First-principles data

r2SCAN run on extra O atom at an interstitial site near the amorphous SiO2/amorphous InGaZnO4 interface, distance 5.1 Å into a-InGaZnO4 from interface 1, bonding: 1 O (q = +2), 1 Ga + 1 In + 1 Zn (q = 0) (remark: one site in one model; shallow levels aren't counted; includes a wider rearrangement of the stack; the defect moves or rebonds away from this site; its depth differs with its charge) finished: most stable defect charge state with the Fermi energy at the amorphous InGaZnO4 valence-band edge = 2 e, stable defect charge for the Fermi level at the bottom of the conduction band of amorphous InGaZnO4 = 0.00 e
HISS run on extra O atom at an interstitial site near the amorphous HfO2/amorphous InGaZnO4 interface, d = 3.8 Å from interface 1 into the a-HfO2, bonded to 3 Hf (charge +2), bonded to 1 Ga, 2 Hf and 1 In (charge -2) (remark: one site in one model; shallow levels aren't counted; a charge that is stable in HSE06 wasn't tried in r2SCAN; the defect moves or rebonds away from this site; its depth differs with its charge) finished: most stable defect charge state with the Fermi energy at the amorphous InGaZnO4 valence-band edge = 2 e, stable defect charge for the Fermi level at the bottom of the conduction band of amorphous InGaZnO4 = -2 e